## Bi2SnS4 (space group R-3m)
r²SCAN+SOC results
valence spin splitting: 0.00 meV
valence spin splitting coefficient α: 0.00 eV Å
conduction spin splitting: 0.00 meV
conduction spin splitting coefficient α: 0.00 eV Å

## C₁₇H₁₅BrN₂O₂ (space group P-1)
r²SCAN+SOC results
valence spin splitting: 0.00 meV
valence spin splitting coefficient α: 0.00 eV Å
conduction spin splitting: 0.00 meV
conduction spin splitting coefficient α: 0.00 eV Å

## OsNaCsO₄ (space group I-4)
r²SCAN+SOC results
valence spin splitting: 12 meV
conduction spin splitting: 48 meV
conduction spin splitting coefficient α: 0.21 eV Å

## PaPtRbSe₃ (space group Cmcm)
r²SCAN+SOC results
valence spin splitting: 0.00 meV
valence spin splitting coefficient α: 0.00 eV Å
conduction spin splitting: 0.00 meV
conduction spin splitting coefficient α: 0.00 eV Å

## BOS (space group P1)
r²SCAN+SOC results
valence spin splitting: 0.00 meV
conduction spin splitting: 1 meV

## InYTeO₆ (space group P312)
r²SCAN+SOC results
valence spin splitting: 9 meV
conduction spin splitting: 0.00 meV

## C₁₄H₁₂N₂NiO₂ (space group P2₁/c)
r²SCAN+SOC results
valence spin splitting: 0.00 meV
valence spin splitting coefficient α: 0.00 eV Å
conduction spin splitting: 0.00 meV
conduction spin splitting coefficient α: 0.00 eV Å

## VTaCu₆S₈ (space group P-4m2)
r²SCAN+SOC results
valence spin splitting: 0.00 meV
conduction spin splitting: 0.00 meV

## RaBPO₅ (space group P3₂21)
r²SCAN+SOC results
valence spin splitting: 1 meV
conduction spin splitting: 0.00 meV

## Rb2TlTaSe4 (space group I-42m)
r²SCAN+SOC results
valence spin splitting: 9 meV
valence spin splitting coefficient α: 0.16 eV Å
conduction spin splitting: 0.00 meV
conduction spin splitting coefficient α: 0.08 eV Å

## Y₂BaO₄ (space group Cmcm)
r²SCAN+SOC results
valence spin splitting: 0.00 meV
valence spin splitting coefficient α: 0.00 eV Å
conduction spin splitting: 0.00 meV
conduction spin splitting coefficient α: 0.00 eV Å

## ZrGeTe₃ (space group Pnma)
r²SCAN+SOC results
valence spin splitting: 0.00 meV
valence spin splitting coefficient α: 0.00 eV Å
conduction spin splitting: 0.00 meV
conduction spin splitting coefficient α: 0.00 eV Å

## Sr₆P₃N (space group R-3)
r²SCAN+SOC results
valence spin splitting: 0.00 meV
valence spin splitting coefficient α: 0.00 eV Å
conduction spin splitting: 0.00 meV
conduction spin splitting coefficient α: 0.00 eV Å

## YAgZrS4 (space group Imma)
r²SCAN+SOC results
valence spin splitting: 0.00 meV
valence spin splitting coefficient α: 0.00 eV Å
conduction spin splitting: 0.00 meV
conduction spin splitting coefficient α: 0.00 eV Å

## Na₇O₂I₂Cl (space group I4/mmm)
r²SCAN+SOC results
valence spin splitting: 0.00 meV
valence spin splitting coefficient α: 0.00 eV Å
conduction spin splitting: 0.00 meV
conduction spin splitting coefficient α: 0.00 eV Å

## C5H10N2O2 (space group P21/c)
r²SCAN+SOC results
valence spin splitting: 0.00 meV
valence spin splitting coefficient α: 0.00 eV Å
conduction spin splitting: 0.00 meV
conduction spin splitting coefficient α: 0.00 eV Å

## RbTlSe (space group P3m1)
r²SCAN+SOC results
valence spin splitting: 130 meV
conduction spin splitting: 66 meV
conduction spin splitting coefficient α: 0.88 eV Å

## C₂₀H₂₂N₄O₆S₂ (space group P-1)
r²SCAN+SOC results
valence spin splitting: 0.00 meV
valence spin splitting coefficient α: 0.00 eV Å
conduction spin splitting: 0.00 meV
conduction spin splitting coefficient α: 0.00 eV Å

## WNb₂Ba₄O₁₂ (space group R3m)
r²SCAN+SOC results
valence spin splitting: 0.00 meV
conduction spin splitting: 0.00 meV

## Cs₆O₅AsBr (space group F-43m)
r²SCAN+SOC results
valence spin splitting: 0.00 meV
conduction spin splitting: 0.00 meV

## wolframite-type W₂ScNaO₈
r²SCAN+SOC results
valence spin splitting: 0.00 meV
valence spin splitting coefficient α: 0.00 eV Å
conduction spin splitting: 0.00 meV
conduction spin splitting coefficient α: 0.00 eV Å

## Au₂ZnF₈ (space group P2₁/c)
r²SCAN+SOC results
valence spin splitting: 0.00 meV
valence spin splitting coefficient α: 0.00 eV Å
conduction spin splitting: 0.00 meV
conduction spin splitting coefficient α: 0.00 eV Å

## CsYS₂O₈ (space group P-3)
r²SCAN+SOC results
valence spin splitting: 0.00 meV
valence spin splitting coefficient α: 0.00 eV Å
conduction spin splitting: 0.00 meV
conduction spin splitting coefficient α: 0.00 eV Å

## C₂₄H₃₄O₆ (space group C2)
r²SCAN+SOC results
valence spin splitting: 0.00 meV
conduction spin splitting: 0.00 meV